Within GFN1-xTB (tight binding), MoSi7C8 (space group P3m1) is found to have a density of electronic states g(E) within roughly 0.4 eV on either side of the Fermi level of 0.193 states/eV per atom.
Within DFT (PBEsol), the (11-20) surface of CsPrS2 (space group R-3m) (8.4 Å film) is found to have a net magnetization of 0.50 μB/atom.
BaClNSr (space group R3m, No. 160) was studied in DFT (r2SCAN), where its computed band gap equals 1.82 eV.
Ag$_{2}$CdSeSiTe$_{3}$ (space group P1, No. 1) was studied in hybrid DFT (HSE06), where its computed band gap equals 0.94 eV.
Within B1WC, tin substituting for germanium (site 4 of 8) in Ge$_{11}$Si (space group C2, No. 5) (1 of 33 replaced) (remark: doubtful: the step to a band edge, which was taken from another method's bands, may not hold here) is found to have a computed widest DOS gap near the Fermi level E$_{F}$ of 0.823 eV and a computed E$_{gap}$ (HOMO-LUMO) of 0.823 eV.
A (110) thin film of MgZn$_{2}$Zr (slab thickness of about 9 Å) was studied in DFT (PBEsol), where its E$_{vac}$ − E$_{F}$ equals 3.87 eV.
Within DFT (PBEsol), Cu$_{4}$In$_{3}$Sn (space group Pmm2, No. 25) is found to have a density of electronic states g(E) within roughly 0.4 eV on either side of the Fermi level of 0.313 states/eV per atom.
Nickel substituting for vanadium in MgO$_{4}$V$_{2}$ (space group I4$_{1}$/amd, No. 141) (1 of 8 replaced) was studied in DFT (r2SCAN), where its unit cell dimension a equals 5.888 angstrom, its unit-cell parameter c equals 8.488 angstrom, its doped-site bond distance d$_{avg}$, averaged over the 6 nearest neighbours equals 2.070 angstrom and its relative change in volume per atom equals 0.114 %.
Gold substituting for nickel in Al$_{6}$CuNi$_{2}$Pt$_{3}$ (space group P2/m, No. 10) (1 of 4 replaced) was studied in SevenNet-0 (machine-learned potential) (remark: doubtful: it relaxed to a cell whose proportions differ from the given one's by over 8%), where its substitution energy E$_{sub}$ equals 0.59 eV.
Within DFT (PBEsol), bismuth substituting for zirconium in CHf$_{3}$N$_{4}$Zr$_{2}$ (space group I4/mmm, No. 139) (1 of 10 replaced) is found to have a substitution energy E$_{sub}$ of 7.30 eV.
Within r2SCAN+rVV10, a neutral gold monovacancy (14-fold site) in Au$_{8}$CaPd$_{4}$ (space group C2/m, No. 12) (26 atoms per supercell) is found to have a density of electronic states g(E) within roughly 0.4 eV on either side of the Fermi level of 0.389 states/eV per atom.
F$_{7}$Ga$_{2}$Rb (space group Cmmm, No. 65) was studied in HSE06+BSE, where its electron–hole binding energy of the lowest direct excitonic state equals 1.106 eV, its lowest optically allowed excitonic transition energy equals 5.221 eV and its 589 nm refractive index with excitonic contributions included equals 1.590.
Scandium substituting for titanium in AlCTi$_{3}$ (space group Pm$\bar{3}$m, No. 221) (1 of 24 replaced) was studied in PET-OMat-S (machine-learned potential), where its substitution energy E$_{sub}$ equals 0.28 eV.
Within DFT (r2SCAN), neutral antisite nitrogen on the carbon sublattice in Au$_{3}$C$_{6}$KN$_{6}$Ni (space group P312, No. 149) (34 atoms per supercell) is found to have a computed widest DOS gap near the Fermi level E$_{F}$ of 1.279 eV and a computed E$_{gap}$ (HOMO-LUMO) of 0.681 eV.
TlI3 (space group Pnma) was studied in SOGGA, where its computed min. direct gap equals 1.855 eV.
Within HSE03, CrRh$_{3}$(11$\bar{2}$0) surface (space group P$\bar{6}$m2, No. 187) (5.3-Å-thick slab) is found to have a density of electronic states g(E) within roughly 0.2 eV on either side of the Fermi level of 1.018 states/eV per atom.
Within TASK, Br$_{6}$Rb$_{2}$Te(101) surface (space group I4/m, No. 87) (18.6-Å-thick slab) is found to have an electron affinity χ of 3.26 eV.
Within optB88-vdW, Ta3Nb3Pt2 (space group R32) is found to have a density of electronic states g(E) within roughly 0.4 eV on either side of the Fermi level of 1.040 states/eV per atom.
Within hybrid DFT (HSE06), AgBa$_{4}$Cu$_{3}$Sb$_{4}$Sr$_{4}$ (space group P$\bar{4}$3m, No. 215) is found to have a computed band gap of 0.42 eV.
Experimentally, GeTeU (I4/mmm) has an ordered moment of 1.5 μB (GeTeU type, for U). GeTeU (space group I4/mmm, No. 139) was studied in HISS, where its density of electronic states g(E) within roughly 0.2 eV on either side of the Fermi level equals 0.190 states/eV per atom, its electron spin polarization in an energy window around E$_{F}$ equals 17.71 % and its maximum atom-resolved spin moment equals 1.931 μB.
A neutral As vacancy in Pd4Cu3As (space group I4/mmm) (32-atom cell, from the pure elements) was studied in DFT (PBEsol), where its formation energy E$_{f}$ equals 1.59 eV.
Cu$_{2}$GeSe$_{3}$TeZn (space group Amm2, No. 38) was studied in PET-OMat-S (machine-learned potential), where its K$_{0}$ equals 56 GPa.
An atomically thin sheet of ordered HfS$_{1.5}$Se$_{0.5}$ (space group Pm, No. 6) (number of layers: 1) was studied in rVV10 (remark: doubtful), where its average electron effective mass equals 0.41 mₑ.
Within r2SCAN+SOC, a neutral H interstitial in Hf6Al2N (space group Fm-3m) (36-atom cell) is found to have a density of electronic states g(E) within roughly 0.4 eV on either side of the Fermi level of 0.672 states/eV per atom.